Computed values

Crystal & Method & ΔEf referenced to the same atom in the Si crystal [eV] & Activation energy for migration [eV] \\
\hline
Si atom jump along Si(0)–Si(2+)–O (entry 3, d(Si–Si) = 2.40 Å, θ(Si–O–Si) = 126°) in Si(001)/SiO2 interface model A & r2SCAN (CP2K, on a learned potential's structure) & 4.41 & 0 \\